First-principles data

We ran PBEsol+DMFT on a Mn-for-Na substitution in NaLaNiWO6 (P21/m) (1 in every 4 substituted) and found that its largest screened d-shell local moment in the paramagnetic phase is 4.861 μB and its maximum instantaneous local moment of a d shell is 4.876 μB.